Simulation summary

Within r²SCAN with HSE06's shift, amorphous Sb15Ge13Te48Se24 (remark: a learned potential made the glass; this method failed a lab check: Tauc gap, between like materials) is found to have a computed Tauc gap of 0.839 eV.

amorphous Si69La25Zn6 oxide was studied in r2SCAN (remark: a learned potential made the glass), where its static dielectric constant equals 9.05.

amorphous Zn50Si30Ge20 oxide was studied in r²SCAN+rVV10 (remark: a learned potential made the glass), where its density equals 4.052 g/cm³, its Young's modulus equals 66.5 GPa, its mean coordination of the cations equals 4.11, its mean bond length equals 1.833 Å and its formation energy equals -2.10 eV/atom.

non-crystalline SiO2-BaO-Al2O3 (molar ratio 57.4:36.2:6.4) was studied in r²SCAN+rVV10 (remark: a learned potential made the glass), where its density equals 3.721 g/cm³, its Young's modulus equals 59.6 GPa, its mean coordination of the cations equals 5.25, its mean bond length equals 2.230 Å and its formation energy equals -3.17 eV/atom.

non-crystalline S46Te34Si20 was studied in r²SCAN with HSE06's shift (remark: a learned potential made the glass; this method failed a lab check: Tauc gap, between like materials), where its computed Tauc gap equals 1.11 eV.

non-crystalline Al2O3-Nb2O5 (molar ratio 66:34) was studied in r²SCAN with HSE06's shift (remark: a learned potential made the glass), where its computed Tauc gap equals 4.29 eV and its refractive index at 633 nm equals 1.909.

non-crystalline Te34Se32As22Sb12 was studied in r²SCAN with HSE06's shift (remark: a learned potential made the glass; this method failed a lab check: Tauc gap, between like materials), where its computed Tauc gap equals 1.10 eV.

Within r²SCAN+rVV10, non-crystalline Al2O3-HfO2-BaO (molar ratio 72.4:17.2:10.3) (remark: a learned potential made the glass) is found to have a density of 4.126 g/cm³, a Young's modulus of 141 GPa, a mean coordination of the cations of 4.99, a mean bond length of 1.960 Å and a formation energy of -3.28 eV/atom.

amorphous Al51Si39Zr10 oxide was studied in r2SCAN (remark: a learned potential made the glass), where its static dielectric constant equals 7.45.

non-crystalline In2O3-SiO2-SnO2 (molar ratio 43.9:40.3:15.8) was studied in r2SCAN (remark: a learned potential made the glass), where its static dielectric constant equals 12.0.

Within r²SCAN+rVV10, amorphous Si63Ge26Nb11 oxide (remark: a learned potential made the glass) is found to have a density of 2.837 g/cm³, a Young's modulus of 56.9 GPa, a mean coordination of the cations of 4.12, a mean bond length of 1.690 Å and a formation energy of -2.63 eV/atom.

Within r2SCAN, non-crystalline SiO2-CaO-TiO2 (molar ratio 62:29:9) (remark: a learned potential made the glass) is found to have a static dielectric constant of 8.23.

non-crystalline SiO2-P2O5 (molar ratio 85.1:14.9) was studied in r²SCAN+rVV10 (remark: a learned potential made the glass), where its density equals 2.303 g/cm³, its Young's modulus equals 61.8 GPa, its mean coordination of the cations equals 4.03, its mean bond length equals 1.602 Å and its formation energy equals -2.76 eV/atom.

non-crystalline SiO2-Al2O3-P2O5-BaO (molar ratio 54.2:19.4:19.4:6.9) was studied in r²SCAN+rVV10 (remark: a learned potential made the glass), where its density equals 2.493 g/cm³, its Young's modulus equals 60.4 GPa, its mean coordination of the cations equals 4.24, its mean bond length equals 1.750 Å and its formation energy equals -2.88 eV/atom.

Within r²SCAN with HSE06's shift, amorphous Si oxynitride with 32% N (remark: a learned potential made the glass) is found to have a computed Tauc gap of 5.46 eV and a refractive index at 633 nm of 1.664.

non-crystalline SiO2-Y2O3 (molar ratio 75.8:24.2) was studied in r²SCAN with HSE06's shift (remark: a learned potential made the glass), where its computed Tauc gap equals 6.45 eV and its refractive index at 633 nm equals 1.687.